Calculated properties

Task: estimate the r2SCAN+rVV10 result for an α-In₂Se₃ homobilayer in the AbBcA BaCcB configuration with both tetrahedrally coordinated sides at the outer surfaces (under a normal load of 2 GPa, stacking sequence read from the bottom, uppercase = anion) (remark: not checked against measurements; a layer's own planes slip at some shifts, so it may keep its form only by symmetry).
Answer: spacing of the atomic planes bounding the van der Waals gap 2.776 Å, out-of-plane potential difference (top minus bottom, in vacuum) 34.5 mV, frequency of the shearing vibration between rigid layers 17.5 cm⁻¹, rigid-layer breathing mode frequency 30.8 cm⁻¹, mean on-site electrostatic potential of the top layer with respect to that of the bottom layer 33.5 mV and 2D electron density lost by the bottom layer to the top layer -1.37 ×10¹² cm⁻²

Q: What does optB86b-vdW give for a parallel bilayer of MoS2 in AbA BcB stacking (sites lettered from the bottom, anions in capitals) (remark: not checked against measurements; sensitive to the choice of valence shells)?
A: The spacing of the atomic planes bounding the van der Waals gap is 3.041 Å.